Calculated properties

Compound & Space group & System & Theory & Remark & Result \\
\hline
Pr2O2Te & I4/mmm & holes & HSE06 hybrid DFT & - & Seebeck coefficient S at T = 300 K and doping concentration 1e+18 cm⁻³ 625 μV K⁻¹; Seebeck coefficient S at T = 300 K and doping concentration 1e+19 cm⁻³ 428 μV K⁻¹; Seebeck coefficient S at T = 300 K and doping concentration 1e+20 cm⁻³ 235 μV K⁻¹; Seebeck coefficient S at T = 300 K and doping concentration 1e+21 cm⁻³ 74 μV K⁻¹ \\
Bi4 S3 Se3 & Pmc2$_{1}$ & - & r²SCAN+rVV10 and r²SCAN & signs depend on the cell's orientation & piezoelectric matrix element e$_{15}$ (stress-charge form) 0.18 C m⁻²; piezoelectric matrix element e$_{24}$ (stress-charge form) 0.23 C m⁻²; piezoelectric matrix element e$_{31}$ (stress-charge form) -0.09 C m⁻²; piezoelectric matrix element e$_{32}$ (stress-charge form) 0.10 C m⁻²; piezoelectric matrix element e$_{33}$ (stress-charge form) 0.26 C m⁻² \\
Cu2ZnSnSeS3 & P1 & - & r2SCAN meta-GGA & - & square of the largest thickness-shear coupling factor k 0.5 %; largest effective e$_{31}$ of a substrate-clamped film 0.18 C m⁻²; energy-harvesting figure of merit FOM_max 0.3 GPa \\
F10 Rb1 Y3 & Fm-3m & calculated at 300 K & r2SCAN meta-GGA & - & lattice heat conductivity 3.2 W/(m K); phonon thermal conductivity of the isotopically pure crystal 3.2 W/(m K); lattice thermal conductivity including grain-boundary scattering (100 nm grains) 2.4 W/(m K); lattice thermal diffusivity 1.2 mm²/s; constant-volume heat capacity 2.60 MJ/(m³ K); anharmonic phonon linewidth as a percentage of phonon frequency (weighted by heat capacity) 2.6 \\
As1 P1 Sn1 Zn1 & R3m & - & r2SCAN meta-GGA & - & F$_{vib}$ including zero-point energy at 50 K 33 meV/atom; F$_{vib}$ including zero-point energy at 100 K 29 meV/atom; F$_{vib}$ including zero-point energy at 200 K 9 meV/atom; F$_{vib}$ including zero-point energy at 298 K -21 meV/atom; F$_{vib}$ including zero-point energy at 600 K -155 meV/atom; F$_{vib}$ including zero-point energy at 1000 K -392 meV/atom \\
α-zinc dichloride & - & conduction electrons & HSE06 + SOC & - & Seebeck coefficient S at T = 300 K and doping concentration 1e+18 cm⁻³ -383 μV K⁻¹; Seebeck coefficient S at T = 300 K and doping concentration 1e+19 cm⁻³ -194 μV K⁻¹; Seebeck coefficient S at T = 300 K and doping concentration 1e+20 cm⁻³ -59 μV K⁻¹ \\
Ca2MgSi2O7 & P-421m & - & r2SCAN meta-GGA & - & electron polaron coupling constant α 3.16; E$_{b}$ (electron polaron) 178 meV; polaron effective mass m*$_{p}$ (electron) 0.98 m_0; Fröhlich polaron coupling constant for holes 10.6; mean longitudinal optical phonon energy 54 meV \\
Ca3 O8 Ta2 & C2/c & calculated at 300 K & r2SCAN meta-GGA & - & median MFP of heat-carrying phonons 15 nm; thermal-conductivity-weighted median phonon group velocity 2.7 km s⁻¹; τ$_{median}$ of heat-conducting phonons 4.9 ps \\
Eu1 Rh2 & Fd-3m & - & DFT (PBEsol) & - & electron-phonon coupling strength in the minority spin channel 0.31; spin-resolved λ$_{tr}$ for the minority channel 0.33 \\
As2 La1 Ru2 & I4/mmm & - & r2SCAN meta-GGA & - & root-mean-square displacement of La along one axis at 298 K 0.091 Å; root-mean-square displacement of Ru along one axis at 298 K 0.105 Å; root-mean-square displacement of As along one axis at 298 K 0.098 Å \\
GeSiO4 & P3121 & - & r2SCAN meta-GGA & - & highest polar longitudinal optical phonon frequency 1127 cm-1 \\
sodium iron trifluoride & Cmcm & - & r²SCAN+U & - & avg. on-site spring constant k of Na 49 N/m; avg. on-site spring constant k of Fe 198 N/m; avg. on-site spring constant k of F 90 N/m \\
B4 Bi2 O10 Sr1 & P-1 & conduction electrons & r²SCAN + SOC & The electrons are so heavy that they may hop rather than move in bands, which the calculation assumes & Seebeck coefficient S at T = 600 K and doping concentration 1e+18 cm⁻³ -724 μV K⁻¹; Seebeck coefficient S at T = 600 K and doping concentration 1e+19 cm⁻³ -526 μV K⁻¹; Seebeck coefficient S at T = 600 K and doping concentration 1e+20 cm⁻³ -327 μV K⁻¹; Seebeck coefficient S at T = 600 K and doping concentration 1e+21 cm⁻³ -120 μV K⁻¹ \\
Cr2 Ni1 O6 Ti1 & R3 & calculated at 300 K & r²SCAN+U & - & median MFP of heat-carrying phonons 89 nm; thermal-conductivity-weighted median phonon group velocity 4.3 km s⁻¹; τ$_{median}$ of heat-conducting phonons 17 ps \\
In1 Sb1 Se1 & Cm & valence-band holes & r²SCAN + SOC & - & Seebeck coefficient S at T = 300 K and doping concentration 1e+18 cm⁻³ 498 μV K⁻¹; Seebeck coefficient S at T = 300 K and doping concentration 1e+19 cm⁻³ 304 μV K⁻¹; Seebeck coefficient S at T = 300 K and doping concentration 1e+20 cm⁻³ 139 μV K⁻¹; Seebeck coefficient S at T = 300 K and doping concentration 1e+21 cm⁻³ 36 μV K⁻¹ \\
KC3O4N3 & C2/m & holes & r²SCAN + SOC & The undoped crystal's own electrons and holes change the coefficient by 10 μV/K or more up to 10¹⁸ per cm³ at 900 K, and the second set's often at heavier doping and lower temperature too. Those values hang on the gap, and on giving electrons and holes the same relaxation time. r2SCAN usually makes a gap too narrow. HSE06 gives these bands a gap of 1.61 eV & Seebeck coefficient S at T = 600 K and doping concentration 1e+18 cm⁻³ 619 μV K⁻¹; Seebeck coefficient S at T = 600 K and doping concentration 1e+19 cm⁻³ 421 μV K⁻¹; Seebeck coefficient S at T = 600 K and doping concentration 1e+20 cm⁻³ 230 μV K⁻¹; Seebeck coefficient S at T = 600 K and doping concentration 1e+21 cm⁻³ 77 μV K⁻¹ \\
Cu4HfTe4 & I-42m & - & r²SCAN+rVV10 and r²SCAN & signs depend on the cell's orientation & piezoelectric matrix element e$_{14}$ (stress-charge form) 0.01 C m⁻²; piezoelectric matrix element e$_{36}$ (stress-charge form) -0.03 C m⁻² \\
NiSb2O6 & P42/mnm & - & r²SCAN+U and HSE06 & - & electronic part of the relative permittivity (ε$_{el}$) 4.09; ionic contribution to the dielectric constant 5.85; optical index n 2.02; birefringence Δn 0.100; below-gap reflectance 0.114; electronic contribution to the polarizability 12.2 Å³ per formula unit \\
cristobalite-type BPO4 & I-4 & at 300 K & r2SCAN meta-GGA & - & phonon frequency at which cumulative κ$_{lat}$ reaches 50% of the total 136 cm-1; phonon frequency at which cumulative κ$_{lat}$ reaches 90% of the total 291 cm-1 \\
Bi4 Pb1 Te7 & P-3m1 & - & r²SCAN+rVV10 & - & volume per atom 34.8 A^3/atom \\
WSe2 & P63mc & at 300 K & r²SCAN+rVV10 & - & phonon frequency at which cumulative κ$_{lat}$ reaches 50% of the total 70 cm-1; phonon frequency at which cumulative κ$_{lat}$ reaches 90% of the total 107 cm-1 \\
zirconium(IV) molybdate & P-3m1 & - & r²SCAN and r²SCAN+rVV10 & - & electronic part of the relative permittivity (ε$_{el}$) 3.89; ionic contribution to the dielectric constant 8.28; optical index n 1.97; birefringence Δn 0.164; below-gap reflectance 0.107; electronic contribution to the polarizability 19.7 Å³ per formula unit \\
Lu2Ge2O7 & P41212 & - & r2SCAN meta-GGA & signs depend on the cell's orientation & piezoelectric charge coefficient d14 -2.1 pC/N \\
O5 Se1 Sr2 & I4mm & - & r2SCAN meta-GGA & - & dominant Raman mode frequency 690 cm-1; percentage contribution of the strongest mode to the total integrated Raman intensity 27; absolute Raman efficiency of the dominant peak 110 ×10⁻⁹ per cm per sr; Raman efficiency summed over all modes 410 ×10⁻⁹ per cm per sr; Tr(ε$_{∞}$)/3 3.11 \\